According to DD-RSH-CAM, YRhF6 (space group No. 148) has a computed maximum bandgap in the neighbourhood of the Fermi energy of 8.860 eV and a computed HOMO-LUMO gap of 8.860 eV.
At the HSE06 level, scheelite-type SrMoO4 (space group I41/a) shows a computed maximum bandgap in the neighbourhood of the Fermi energy of 5.414 eV and a computed HOMO-LUMO gap of 5.414 eV.